Simulation summary

| Crystal | Symmetry | System | Theory | Remark | Dopant segregation energy at the site closest to the fault plane, taken from the side of the polar fault with the lower dopant energy, negative values meaning segregation is favored [eV] | Minimum segregation energy over sites near the planar fault, for the side of the polar fault on which the defect has the lower energy, negative if bound to the fault [eV] |
|---|---|---|---|---|---|---|
| cubic indium(III) phosphide (InP) | F-43m | Sn_In at the ISF on the (111) plane, in the q = +1 charge state | HSE06 on r2SCAN geometries (VASP) | not checked against measurements; uncertain by about 0.005 eV from the potential step across the fault | 0.017 | -0.003 |